Computed values

LaRuRhB2 [F222] was studied in DFT (r2SCAN) (remark: metallic, and in good metals electrons carry most of the heat), where its B/G ratio equals 2.88, its longitudinal speed of sound equals 5.64 km/s, its shear sound velocity equals 2.75 km/s, its average sound velocity equals 3.09 km/s, its T_Debye equals 372 K and its κ_L,min equals 1.0 W/(m K).
W₃FeB₄ (tungsten iron boride) [No. 25] was studied in DFT (r2SCAN) (remark: metallic, and in good metals electrons carry most of the heat), where its B/G ratio equals 1.62, its longitudinal speed of sound equals 6.57 km/s, its shear sound velocity equals 3.82 km/s, its average sound velocity equals 4.24 km/s, its T_Debye equals 588 K and its κ_L,min equals 1.7 W/(m K).
Within DFT (r2SCAN), Sr₂CuAl₂ intermetallic [No. 71] (remark: metallic, and in good metals electrons carry most of the heat) is found to have a B/G ratio of 1.58, a longitudinal speed of sound of 4.28 km/s, a shear sound velocity of 2.51 km/s, an average sound velocity of 2.78 km/s, a T_Debye of 278 K and a κ_L,min of 0.59 W/(m K).
Within r2SCAN+rVV10, K2Se5 [P212121] is found to have a B/G ratio of 2.05, a longitudinal speed of sound of 2.75 km/s, a shear sound velocity of 1.50 km/s, an average sound velocity of 1.67 km/s, a T_Debye of 162 K and a κ_L,min of 0.34 W/(m K).
Within DFT (r2SCAN), NpFe2Si2 [I4/mmm] (remark: metallic, and in good metals electrons carry most of the heat) is found to have a B/G ratio of 1.65, a longitudinal speed of sound of 4.77 km/s, a shear sound velocity of 2.76 km/s, an average sound velocity of 3.06 km/s, a T_Debye of 364 K and a κ_L,min of 0.91 W/(m K).
Within DFT (r2SCAN), CuPdTe₄ (copper palladium telluride) [No. 10] (remark: metallic, and in good metals electrons carry most of the heat) is found to have a B/G ratio of 2.48, a longitudinal speed of sound of 3.52 km/s, a shear sound velocity of 1.80 km/s, an average sound velocity of 2.02 km/s, a T_Debye of 207 K and a κ_L,min of 0.47 W/(m K).
Within DFT (r2SCAN), LaNb₂Ru₂ intermetallic [No. 139] (remark: metallic, and in good metals electrons carry most of the heat) is found to have a B/G ratio of 4.50, a longitudinal speed of sound of 4.65 km/s, a shear sound velocity of 1.92 km/s, an average sound velocity of 2.18 km/s, a T_Debye of 235 K and a κ_L,min of 0.62 W/(m K).
Within DFT (r2SCAN), β-BaP₂O₆ is found to have a B/G ratio of 1.81, a longitudinal speed of sound of 4.68 km/s, a shear sound velocity of 2.64 km/s, an average sound velocity of 2.93 km/s, a T_Debye of 362 K and a κ_L,min of 0.95 W/(m K).
C14H18Cl2N2Pd [P-1] was studied in r2SCAN+rVV10, where its B/G ratio equals 2.16, its longitudinal speed of sound equals 3.29 km/s, its shear sound velocity equals 1.76 km/s, its average sound velocity equals 1.97 km/s, its T_Debye equals 275 K and its κ_L,min equals 0.84 W/(m K).
SrYGa intermetallic [No. 63] was studied in DFT (r2SCAN) (remark: metallic, and in good metals electrons carry most of the heat), where its B/G ratio equals 1.30, its longitudinal speed of sound equals 3.81 km/s, its shear sound velocity equals 2.35 km/s, its average sound velocity equals 2.59 km/s, its T_Debye equals 238 K and its κ_L,min equals 0.45 W/(m K).
Y3Mg3Rh2Au [P-62m] was studied in DFT (r2SCAN) (remark: metallic, and in good metals electrons carry most of the heat), where its B/G ratio equals 2.86, its longitudinal speed of sound equals 4.34 km/s, its shear sound velocity equals 2.12 km/s, its average sound velocity equals 2.38 km/s, its T_Debye equals 256 K and its κ_L,min equals 0.62 W/(m K).
Within DFT (r2SCAN), LaAuIn2 [I4/mmm] (remark: metallic, and in good metals electrons carry most of the heat) is found to have a B/G ratio of 2.80, a longitudinal speed of sound of 3.17 km/s, a shear sound velocity of 1.56 km/s, an average sound velocity of 1.75 km/s, a T_Debye of 177 K and a κ_L,min of 0.40 W/(m K).
Ni₄SnSb₁₂ (nickel tin antimonide) [No. 204] was studied in DFT (r2SCAN) (remark: metallic, and in good metals electrons carry most of the heat), where its B/G ratio equals 2.46, its longitudinal speed of sound equals 4.02 km/s, its shear sound velocity equals 2.06 km/s, its average sound velocity equals 2.31 km/s, its T_Debye equals 241 K and its κ_L,min equals 0.56 W/(m K).
ThSe₂Cl₂ [No. 12] was studied in r2SCAN+rVV10, where its B/G ratio equals 2.01, its longitudinal speed of sound equals 2.59 km/s, its shear sound velocity equals 1.42 km/s, its average sound velocity equals 1.58 km/s, its T_Debye equals 152 K and its κ_L,min equals 0.32 W/(m K).
Within DFT (r2SCAN), Au₆Sn₂Sb (gold tin antimonide) [No. 12] (remark: metallic, and in good metals electrons carry most of the heat) is found to have a B/G ratio of 7.28, a longitudinal speed of sound of 2.77 km/s, a shear sound velocity of 0.94 km/s, an average sound velocity of 1.07 km/s, a T_Debye of 117 K and a κ_L,min of 0.35 W/(m K).
AgAu₂F₈ (silver gold fluoride) [No. 2] was studied in r2SCAN+rVV10, where its B/G ratio equals 3.77, its longitudinal speed of sound equals 2.68 km/s, its shear sound velocity equals 1.19 km/s, its average sound velocity equals 1.34 km/s, its T_Debye equals 165 K and its κ_L,min equals 0.48 W/(m K).
CuNiMnS₄ (copper nickel manganese sulfide) [No. 74] was studied in DFT (r2SCAN) (remark: metallic, and in good metals electrons carry most of the heat), where its B/G ratio equals 2.35, its longitudinal speed of sound equals 5.79 km/s, its shear sound velocity equals 3.02 km/s, its average sound velocity equals 3.37 km/s, its T_Debye equals 398 K and its κ_L,min equals 1.0 W/(m K).
AgMo₂O₁₃P₃ [No. 14] was studied in r2SCAN+U, where its B/G ratio equals 1.86, its longitudinal speed of sound equals 5.21 km/s, its shear sound velocity equals 2.91 km/s, its average sound velocity equals 3.24 km/s, its T_Debye equals 408 K and its κ_L,min equals 1.1 W/(m K).
Within DFT (r2SCAN), ScHf₂Pd₄Si₄ (scandium hafnium palladium silicide) [No. 71] (remark: metallic, and in good metals electrons carry most of the heat) is found to have a B/G ratio of 1.98, a longitudinal speed of sound of 5.64 km/s, a shear sound velocity of 3.10 km/s, an average sound velocity of 3.46 km/s, a T_Debye of 408 K and a κ_L,min of 1.0 W/(m K).
Within r2SCAN+rVV10, Ba8Pt3As [R-3m] (remark: metallic, and in good metals electrons carry most of the heat) is found to have a B/G ratio of 2.60, a longitudinal speed of sound of 2.12 km/s, a shear sound velocity of 1.07 km/s, an average sound velocity of 1.20 km/s, a T_Debye of 99 K and a κ_L,min of 0.18 W/(m K).
Within r2SCAN+rVV10, ordered Mg₀.₂Cd₀.₈S [No. 82] is found to have a B/G ratio of 3.70, a longitudinal speed of sound of 4.44 km/s, a shear sound velocity of 1.98 km/s, an average sound velocity of 2.24 km/s, a T_Debye of 229 K and a κ_L,min of 0.55 W/(m K).
Within r2SCAN+rVV10, PtBr₃ (platinum bromide) [No. 148] is found to have a B/G ratio of 1.69, a longitudinal speed of sound of 2.52 km/s, a shear sound velocity of 1.45 km/s, an average sound velocity of 1.61 km/s, a T_Debye of 160 K and a κ_L,min of 0.34 W/(m K).
Within DFT (r2SCAN), La3Au2Zn [P4/mmm] (remark: metallic, and in good metals electrons carry most of the heat) is found to have a B/G ratio of 2.75, a longitudinal speed of sound of 3.19 km/s, a shear sound velocity of 1.58 km/s, an average sound velocity of 1.77 km/s, a T_Debye of 176 K and a κ_L,min of 0.40 W/(m K).
Within DFT (r2SCAN), YCrGe₃ (yttrium chromium germanide) [No. 194] (remark: metallic, and in good metals electrons carry most of the heat) is found to have a B/G ratio of 1.92, a longitudinal speed of sound of 4.75 km/s, a shear sound velocity of 2.63 km/s, an average sound velocity of 2.93 km/s, a T_Debye of 330 K and a κ_L,min of 0.80 W/(m K).